Calculated properties

[DFT (r2SCAN)] MgLaSn (P63/mmc), neutral Mg vacancy, 36-atom cell: average outward displacement of the defect's nearest neighbors = 0.012 Å, maximum host-atom displacement = 0.139 Å
[DFT-PBEsol] CsTe5UZr (Pmma, #51), V_{Zr}^{×}, 32-atom cell: average outward displacement of the defect's nearest neighbors = -0.112 Å, maximum host-atom displacement = 0.238 Å